With transition-state theory on r²SCAN+rVV10, we obtain for the reaction N-H* + Ti(NMe2)4 → N-Ti(NMe2)3* + HNMe2 (first ligand exchange) on Si(100)-(2×1), with one NH2 and one H on each dimer, and every NH2 on the same side of the row (1.18 nm² cell) (remark: this method missed its lab check on barriers) a log10(k/s⁻¹) from the adsorbed state at 100 °C of 6.6, a log10(k/s⁻¹) from the adsorbed state at 200 °C of 7.9, a log10(k/s⁻¹) from the adsorbed state at 300 °C of 8.8 and a log10(k/s⁻¹) from the adsorbed state at 400 °C of 9.4. Calculations on the reaction N-H* + BCl3 → N-BCl2* + HCl (first ligand exchange) on (101) face of α-cristobalite (SiO<sub>2</sub>) bearing 4.9 NH<sub>2</sub> per square nanometre (1.63 nm² surface cell) with transition-state theory on HSE06-D3(BJ)//r²SCAN+rVV10 with a CCSD(T) cluster correction (remark: r2SCAN+rVV10 missed its lab check on barriers; the products lie above the transition state; the surface is metastable, as it has a lower form) yield a log10(k/s⁻¹) from the adsorbed state at 100 °C of 2.5, a log10(k/s⁻¹) from the adsorbed state at 200 °C of 4.7, a log10(k/s⁻¹) from the adsorbed state at 300 °C of 6.1 and a log10(k/s⁻¹) from the adsorbed state at 400 °C of 7.2. Calculations on the reaction N-SiH2(NMe2)* + NH3 → N-SiH2(NH2)* + HNMe2 (co-reactant's ligand exchange; following N-H* + SiH2(NMe2)2 → N-SiH2(NMe2)* + HNMe2; the grafted Si is bonded to one NH of the surface) on β-Si<sub>3</sub>N<sub>4</sub>(0001) with NH<sub>2</sub> at 6.0 × 10¹⁴ cm⁻² and NH at 6.0 × 10¹⁴ cm⁻² (1.50 nm² surface cell) with transition-state theory on HSE06-D3(BJ)//r²SCAN+rVV10 with a ωB97M-V cluster correction (remark: r2SCAN+rVV10 missed its lab check on barriers) yield a log10(k/s⁻¹) from the adsorbed state at 300 °C of -3.1 and a log10(k/s⁻¹) from the adsorbed state at 400 °C of -1.2. With transition-state theory on r²SCAN+rVV10, we obtain for the reaction SiH3(NiPr2) → SiH3* + NiPr2* (dissociative adsorption) on bare AlN(10-10) (0.93 nm² cell) (remark: this method missed its lab check on barriers; a barrierless path may exist; a lower path may exist) a log10(k/s⁻¹) from the adsorbed state at 100 °C of 5.0, a log10(k/s⁻¹) from the adsorbed state at 200 °C of 6.6, a log10(k/s⁻¹) from the adsorbed state at 300 °C of 7.6 and a log10(k/s⁻¹) from the adsorbed state at 400 °C of 8.3. With transition-state theory on RPBE//r²SCAN+rVV10, we obtain for the etch step *Al + *OH + HF(g) + H2O(g) → *Al-F + H2O(g) + H2O(g) (HF turning OH into H2O, with H2O as the proton's relay) on surface-hydroxylated α-Al<sub>2</sub>O<sub>3</sub>(0001) with 15.3 OH_br per nm² (surface unit cell of 1.37 nm²) (remark: not checked against measurements; a lower path may exist; a surface atom is also pulled from its site) a log10(k/s⁻¹) from the adsorbed state at 25 °C of -19.2, a log10(k/s⁻¹) from the adsorbed state at 250 °C of -5.8 and a log10(k/s⁻¹) from the adsorbed state at 600 °C of 1.3. Calculations on the reaction C2H5* + H* → C2H6(g) (recombinative desorption) at the two atoms of one dimer (Ga-C2H5 and P-H) on otherwise clean GaP(001)-(2×4) with mixed dimers (2.36 nm² surface cell) with transition-state theory on HSE06-D3(BJ)//r²SCAN+rVV10 (remark: r2SCAN+rVV10 missed its lab check on barriers; a higher saddle may lie on the way; the surface rearranged as it relaxed) yield a log₁₀(k/s⁻¹) for barrier crossing at 400 °C of 1.3, a log₁₀(k/s⁻¹) for barrier crossing at 550 °C of 3.4 and a log₁₀(k/s⁻¹) for barrier crossing at 700 °C of 4.9. With transition-state theory on ωB97M-V//r²SCAN+rVV10, we obtain for the reaction O-H* + Ti(NMe2)4 → O-Ti(NMe2)3* + HNMe2 (first ligand exchange) on GaAs (110) surface, OH:Ga = 1:1 and H:As = 1:1 in the top layer, OH on Ga and H on As (surface cell area 1.35 nm²) (remark: r2SCAN+rVV10 missed its lab check on barriers) a log10(k/s⁻¹) from the adsorbed state at 100 °C of 8.3, a log10(k/s⁻¹) from the adsorbed state at 200 °C of 9.2, a log10(k/s⁻¹) from the adsorbed state at 300 °C of 9.7 and a log10(k/s⁻¹) from the adsorbed state at 400 °C of 10.1. Calculations on the etch step (*Ge)2(*GeH)Ge(NH2) + HCl(g) → (*Ge)2GeCl(NH2) + *GeH2 (HCl breaking the Ge-Ge dimer bond) on Ge(100)-2×1 with the dangling bond of every dimer atom saturated by one H (1.28 nm² supercell) with transition-state theory on HSE06-D3(BJ)//r²SCAN+rVV10 (remark: r2SCAN+rVV10 missed its lab check on barriers; a higher saddle may lie on the way; a proton is already shared or passed in the adsorbed state) yield a log10(k/s⁻¹) for barrier crossing from the adsorbed state at 25 °C of -16.0, a log10(k/s⁻¹) for barrier crossing from the adsorbed state at 250 °C of -3.4 and a log10(k/s⁻¹) for barrier crossing from the adsorbed state at 600 °C of 3.5. Calculations on the reaction C2H5* → H* + C2H4(g) (β-hydride elimination; the group's β H atom goes to a surface N atom that is three or more bonds from its site) at two bonded surface atoms (In-C2H5 and N-H) on otherwise unpassivated InN(10-10) surface (surface cell area 1.61 nm²) with transition-state theory on RPBE//r²SCAN+rVV10 (remark: not checked against measurements) yield a log10 of the rate constant in s⁻¹ at 400 °C of 6.8, a log10 of the rate constant in s⁻¹ at 550 °C of 8.1 and a log10 of the rate constant in s⁻¹ at 700 °C of 8.9.